Simulation summary

- t-ZrO2:Gd (P42/nmc) with 6.25% Gd on the cation sublattice and 1.56% charge-compensating V_O on the O sublattice, 0 GPa, Zr30Gd2O63 quasirandom supercell, single configuration: r²SCAN+rVV10 CN_eff(Gd) 7.8, mean bond length of gadolinium atoms 2.343 Å, CN_eff(Zr) 6.8, mean bond length of zirconium atoms 2.158 Å, CN_eff(O) 3.4, mean bond length of oxygen atoms 2.168 Å
- non-polar orthorhombic (Pbcn) HfO2 with Gd on 6.25% of the cation sites, Ti on 3.12% of the cation sites and compensating vacancies on 1.56% of the O sites, stress-free, one quasi-random Hf29Gd2TiO63 cell: r²SCAN+rVV10 CN_eff(Gd) 5.9, mean bond length of gadolinium atoms 2.281 Å, CN_eff(Hf) 5.7, mean bond length of hafnium atoms 2.076 Å, CN_eff(Ti) 5.4, mean bond length of titanium atoms 1.961 Å
- tetragonal (P42/nmc) HfO2 with Gd on 6.25% of the cation sites and compensating vacancies on 1.56% of the O sites, clamped to the polar phase's (001) plane at -1% biaxial strain, in its own lowest orientation, one quasi-random Hf30Gd2O63 cell: r²SCAN+rVV10 (remark: the tetragonal cell is distorted, and is tetragonal only on average; the atoms moved further after the cell was relaxed, which leaves some stress) CN_eff(Gd) 7.7, mean bond length of gadolinium atoms 2.335 Å, CN_eff(Hf) 6.6, mean bond length of hafnium atoms 2.127 Å, CN_eff(O) 3.4, mean bond length of oxygen atoms 2.137 Å
- t-Hf0.5Zr0.5O2:Gd (P42/nmc) with 6.25% Gd on the cation sublattice and 1.56% charge-compensating V_O on the O sublattice, in-plane cell vectors of the polar phase's (001) plane scaled by +2% biaxial strain, own orientation of lowest energy, one special quasi-random Hf15Zr15Gd2O63 cell: r²SCAN+rVV10 (remark: the tetragonal cell is distorted, and is tetragonal only on average) CN_eff(Gd) 6.6, mean bond length of gadolinium atoms 2.306 Å, CN_eff(Hf) 6.4, mean bond length of hafnium atoms 2.115 Å, CN_eff(Zr) 6.5, mean bond length of zirconium atoms 2.132 Å
- Pca21-phase ZrO2 doped with 12.5% Gd and 6.25% Ti (cation-site basis) and containing 3.12% compensating O vacancies (O-site basis), 0 GPa, Zr26Gd4Ti2O62 quasirandom supercell, single configuration: r²SCAN+rVV10 (remark: the polar phase is strongly distorted) CN_eff(Gd) 7.0, mean bond length of gadolinium atoms 2.323 Å, CN_eff(Zr) 6.6, mean bond length of zirconium atoms 2.143 Å, CN_eff(Ti) 5.3, mean bond length of titanium atoms 1.955 Å
- ZrO2 (polar orthorhombic Pca2₁) doped with Gd on 6.25% of the cation sublattice and charge-balanced by vacancies on 1.56% of O sites, (001) film, +1% epitaxial strain, one Zr30Gd2O63 SQS supercell: r²SCAN+rVV10 CN_eff(Gd) 6.9, mean bond length of gadolinium atoms 2.333 Å, CN_eff(Zr) 6.6, mean bond length of zirconium atoms 2.149 Å, CN_eff(O) 3.3, mean bond length of oxygen atoms 2.155 Å
- monoclinic (P21/c) Hf0.5Zr0.5O2 with Gd on 6.25% of the cation sites, Sc on 6.25% of the cation sites and compensating vacancies on 3.12% of the O sites, stress-free, one quasi-random Hf14Zr14Gd2Sc2O62 cell: r²SCAN+rVV10 CN_eff(Gd) 6.8, mean bond length of gadolinium atoms 2.288 Å, CN_eff(Hf) 6.5, mean bond length of hafnium atoms 2.117 Å, CN_eff(Zr) 6.5, mean bond length of zirconium atoms 2.136 Å
- orthorhombic antipolar ZrO2 (space group No. 61, Pbca) containing gadolinium on 12.5% of its cation sites and charge-balancing oxygen vacancies on 3.12% of its O sites, 0 GPa, Zr28Gd4O62 quasirandom supercell, single configuration: r²SCAN+rVV10 CN_eff(Gd) 6.8, mean bond length of gadolinium atoms 2.321 Å, CN_eff(Zr) 6.6, mean bond length of zirconium atoms 2.142 Å, CN_eff(O) 3.4, mean bond length of oxygen atoms 2.154 Å
- ZrO2 in the tetragonal P42/nmc phase with 3.12% gadolinium and 3.12% tantalum substitution on the cation sublattice, 0 GPa, Zr30GdTaO64 quasirandom supercell, single configuration: r²SCAN+rVV10 CN_eff(Gd) 7.7, mean bond length of gadolinium atoms 2.325 Å, CN_eff(Zr) 6.7, mean bond length of zirconium atoms 2.154 Å, CN_eff(Ta) 4.4, mean bond length of tantalum atoms 1.935 Å
- antipolar orthorhombic (Pbca) Hf0.5Zr0.5O2 with Gd on 6.25% of the cation sites, Ce on 3.12% of the cation sites and compensating vacancies on 1.56% of the O sites, stress-free, one quasi-random Zr15Hf14Gd2CeO63 cell: r²SCAN+rVV10 CN_eff(Gd) 6.9, mean bond length of gadolinium atoms 2.310 Å, CN_eff(Hf) 6.8, mean bond length of hafnium atoms 2.133 Å, CN_eff(Zr) 6.7, mean bond length of zirconium atoms 2.148 Å
- orthorhombic Hf0.5Zr0.5O2 (Pbcn, nonpolar) doped with 3.12 cation% Gd and 1.56 anion% F, 0 GPa, Zr16Hf15GdO63F quasirandom supercell, single configuration: r²SCAN+rVV10 CN_eff(Gd) 6.0, mean bond length of gadolinium atoms 2.263 Å, CN_eff(Hf) 5.8, mean bond length of hafnium atoms 2.081 Å, CN_eff(Zr) 5.7, mean bond length of zirconium atoms 2.095 Å
- t-HfO2:Gd (P42/nmc) with 12.5% Gd on the cation sublattice and 3.12% charge-compensating V_O on the O sublattice, in-plane cell vectors of the polar phase's (001) plane scaled by +2% biaxial strain, own orientation of lowest energy, one special quasi-random Hf28Gd4O62 cell: r²SCAN+rVV10 (remark: the tetragonal cell is distorted, and is tetragonal only on average) CN_eff(Gd) 6.8, mean bond length of gadolinium atoms 2.346 Å, CN_eff(Hf) 6.3, mean bond length of hafnium atoms 2.131 Å, CN_eff(O) 3.3, mean bond length of oxygen atoms 2.150 Å